Computed values

V_O–F complex near the Si(001)/Si$_{4}$O$_{5}$N$_{2}$ interface, 0.3 Å from interface 1 on the amorphous Si$_{4}$O$_{5}$N$_{2}$ side by HISS (remark: one site in one model; shallow levels aren't counted; its depth differs with its charge) => stable charge state at the Si VBM 1 e, stable charge state with the Fermi level at the conduction band minimum of Si -1 e
O vacancy near the interface of HfO$_{2}$/SiO$_{2}$ on the (001) surface of Si, 0.1 Å into the amorphous HfO2 from interface 2, the first interface of SiO2 with HfO2, at a site bonded to 2 Hf + 1 Si by DFT-r2SCAN (remark: one site in one model; shallow levels aren't counted; a nearby site is lower; a lower state of another sort isn't counted; the defect moves or rebonds away from this site; includes a wider rearrangement of the stack; a lower structure may be missing) => stable charge state at the Si VBM 2 e, stable charge state with the Fermi level at the conduction band minimum of Si 0.00 e
N DB with two Si back bonds near the Si$_{3}$N$_{4}$/(001) Si interface, 0.4 Å from interface 1 on the amorphous Si$_{3}$N$_{4}$ side by TASK (remark: one site in one model; shallow levels aren't counted; the defect moves or rebonds away from this site) => stable charge state at the Si VBM 1 e, stable charge state with the Fermi level at the conduction band minimum of Si -1 e
unsaturated bond on a Si atom bonded to three other Si atoms, close to the interface of SiO$_{2}$ on Si(001), 0.8 angstroms inside the silicon from interface 2 by TASK (remark: one site in one model; shallow levels aren't counted) => stable charge state at the Si VBM 0.00 e, stable charge state with the Fermi level at the conduction band minimum of Si -1 e